Calculations on a single Cu adatom at a close-packed step of fcc Co(100) with RPBE yield a distance to the nearest Co atom (at the step's foot) of 2.47 Å, a Bader charge (at the step's foot) of -0.06 e and a magnitude of its Hirshfeld spin moment (at the step's foot) of 0.05 μB.